First-principles data

neodymium antimonide (100) deposited on Sr₃BiN (100) was studied in r2SCAN+rVV10 with HSE06 band edges (remark: this method failed a lab check: a barrier's change between two metals on one substrate; 4f levels left out), where its electron barrier equals 0.524 eV.
Within r2SCAN+rVV10 with HSE06 band edges, chromium aluminum carbide (0001) deposited on tin monosulfide (100) (remark: this method failed a lab check: a barrier's change between two metals on one substrate) is found to have an electron barrier of 0.899 eV and a hole barrier of 0.329 eV.
Cmcm ZrSi2(010) on I-42m Cu2CdSnS4(001) was studied in r2SCAN+rVV10 with HSE06 band edges (remark: this method failed a lab check: a barrier's change between two metals on one substrate), where its electron barrier equals 0.347 eV and its hole barrier equals 0.723 eV.
AuSn₄ (110) on top of KPrTe₂ (101̄4) was studied in r2SCAN+rVV10 (remark: this method failed a lab check: work of separation), where its work of separation equals 0.527 J/m².
Within r2SCAN+rVV10, sodium chloride (100) on top of K₂MgH₄ (001) is found to have a work of separation of 0.422 J/m², a shortest distance across of 2.75 Å and an interface dipole of 0.819 eV.
Within r2SCAN+rVV10, AuSn₄ (001) on top of zirconium silicate (100) is found to have a shortest distance across of 2.25 Å and an interface dipole of -0.162 eV.
Within r2SCAN+rVV10, dititanium nitride (111) on top of cubic cadmium sulfide (110) is found to have a shortest distance across of 2.36 Å and an interface dipole of -0.114 eV.
nickel monoboride (010) on top of calcium oxide (100) was studied in r2SCAN+rVV10 (remark: this method failed a lab check: work of separation), where its work of separation equals 0.797 J/m².
the GaAsSb (12.5% Sb)/In₀.₁₈₇₅Al₀.₆₈₇₅Ga₀.₁₂₅As heterojunction (substrate: GaAs(001)) was studied in HSE06+SOC, where its electron barrier from the first layer into the second equals 0.249 eV, its hole barrier from the first layer into the second equals 0.537 eV, its theoretical first layer's gap equals 1.06 eV and its theoretical second layer's gap equals 1.84 eV.
P-6m2 TaN(10-10) on Pnma YAlO3(100) was studied in r2SCAN+rVV10 (remark: this method failed a lab check: work of separation), where its work of separation equals 1.35 J/m².
a gallium arsenide (110)/rubidium sulfide (110) heterostructure was studied in r2SCAN+rVV10 with HSE06 band edges, where its valence offset (film less substrate) equals 2.02 eV and its conduction offset (film less substrate) equals 0.365 eV.
Within r2SCAN+rVV10, lithium orthoniobate (100) on top of tetragonal barium titanate (100) is found to have a work of separation of 1.92 J/m², a shortest distance across of 1.97 Å and an interface dipole of -0.555 eV.
RbTbSe₂ (101̄4) on top of lead bromide (101) was studied in r2SCAN+rVV10, where its work of separation equals 0.450 J/m², its shortest distance across equals 2.85 Å and its interface dipole equals -0.992 eV.
a calcium chloride (010)/BaMg₂Bi₂ (0001) heterostructure was studied in r2SCAN+rVV10 with HSE06 band edges, where its valence offset (film less substrate) equals -4.69 eV and its conduction offset (film less substrate) equals 1.78 eV.
a tetragonal zirconia (001)/calcium pyrovanadate (101) heterostructure was studied in r2SCAN+rVV10 with HSE06 band edges, where its valence offset (film less substrate) equals 0.477 eV and its conduction offset (film less substrate) equals 1.66 eV.
cadmium (0001) on top of polonium dioxide (111) was studied in r2SCAN+rVV10, where its shortest distance across equals 2.41 Å and its interface dipole equals -0.414 eV.
an AgLaOS (001)/molybdenum diselenide (0001) heterostructure was studied in r2SCAN+rVV10 with HSE06 band edges, where its valence offset (film less substrate) equals 0.741 eV and its conduction offset (film less substrate) equals 1.73 eV.
cubic lead titanate (100) on top of HgCdTe₂ (001) [zincblende (100)] was studied in r2SCAN+rVV10, where its work of separation equals 0.416 J/m², its shortest distance across equals 2.50 Å and its interface dipole equals -0.0465 eV.
P21/c XeF4(100) on P63mc ZnO(0001)A was studied in r2SCAN+rVV10, where its work of separation equals 1.65 J/m², its shortest distance across equals 1.91 Å and its interface dipole equals 1.24 eV.
Within r2SCAN+rVV10, Pm-3n V3Ge(100) on P63/mmc Ru(0001), fit 3 is found to have a work of separation of 4.93 J/m², a shortest distance across of 2.49 Å and a contact potential of -0.929 eV.
Ca₂NI in P6₃/mmc was studied in r2SCAN+rVV10, where its work of adhesion to Ag(001) by r2SCAN+rVV10 equals 0.32 J/m², its energy of the interface with Ag(001) by r2SCAN+rVV10 equals 1.46 J/m² and its wetting ratio with Ag(001) by r2SCAN+rVV10 equals 0.13.
sodium selenide (110) on top of monoclinic bismuth vanadate (111̄) was studied in r2SCAN+rVV10, where its work of separation equals 0.791 J/m², its shortest distance across equals 2.21 Å and its interface dipole equals 0.0452 eV.
the Ba₀.₅Pb₀.₅TiO₃/SrSn₀.₂₅Ti₀.₇₅O₃ heterojunction (substrate: GdScO₃(001)) was studied in a dielectric-dependent hybrid+SOC, where its hole barrier from the first layer into the second equals 0.945 eV, its theoretical first layer's gap equals 2.55 eV and its theoretical second layer's gap equals 3.75 eV.
P63/mmc AuSn(10-10) on P63/mmc MoS2(0001) was studied in r2SCAN+rVV10 (remark: this method failed a lab check: work of separation), where its work of separation equals 0.392 J/m².
Within r2SCAN+rVV10, zirconium dihydride (101) on top of lanthanum monotelluride (100) is found to have a work of separation of 1.10 J/m², a shortest distance across of 2.37 Å and a contact potential of 0.852 eV.
Within r2SCAN+rVV10 with HSE06 band edges, a copper scandium oxide (112̄0)/strontium hydride chloride (001) heterostructure is found to have a valence offset (film less substrate) of 1.66 eV and a conduction offset (film less substrate) of 0.267 eV.
Within r2SCAN+rVV10 with HSE06 band edges, platinum (111) deposited on lanthanum oxyorthosilicate (101̄) (remark: this method failed a lab check: a barrier's change between two metals on one substrate) is found to have an electron barrier of 3.40 eV and a hole barrier of 2.84 eV.
ScAlN₂ (010) [wurtzite (10-10)] on top of Ca₄P₂O (001) was studied in r2SCAN+rVV10, where its work of separation equals 1.32 J/m², its shortest distance across equals 2.46 Å and its interface dipole equals -0.812 eV.
rubidium calcium fluoride (100) on top of tetragonal germanium dioxide (100) was studied in r2SCAN+rVV10, where its work of separation equals 0.682 J/m², its shortest distance across equals 1.90 Å and its interface dipole equals -2.14 eV.
Within a dielectric-dependent hybrid+SOC, the La₀.₅Y₀.₅Al₀.₂₅Ga₀.₇₅O₃/lanthanum aluminate heterojunction (substrate: LaAlO₃(001)) is found to have a hole barrier from the first layer into the second of -0.154 eV, a theoretical first layer's gap of 6.79 eV and a theoretical second layer's gap of 5.68 eV.
the molybdenum disilicide/cadmium sulfide (0001̄) interface was studied in DFT-r2SCAN, where its interface energy equals 1.57 J/m².
Within r2SCAN+U, NiGeTeO₆ (110) in P4₂nm is found to have a surface energy of 1.27 J/m².